At the r²SCAN level, Ce3ReN6 in Cmc21 shows a PDOS(EF) of cerium 5d orbitals per eV per atom of Ce of 0.026, a PDOS(EF) of cerium 4f orbitals per eV per atom of Ce of 2.05, a PDOS(EF) of rhenium 5d orbitals per eV per atom of Re of 0.092 and a PDOS(EF) of nitrogen 2p orbitals per eV per atom of N of 0.017.